compound & symmetry & system & theory & remark & result \\
\hline
Mg₃Bi (111) surface & Pm3̄m & 10.5 Å thick film & PBE+D3(BJ) & doubtful & density of states N(E) averaged over approximately EF ± 0.2 eV 0.448 states/eV per atom \\
indium(III) antimonide & P3m1 & Ge on the In site (Ge_{In}), 1 of 18 replaced & PBE & doubtful: the run may have ended in a false, metastable or unconverged electronic or spin state & net magnetic moment of the simulation cell (spin only) 0.063 Bohr magnetons; largest local spin magnetic moment μ_spin 0.006 Bohr magnetons \\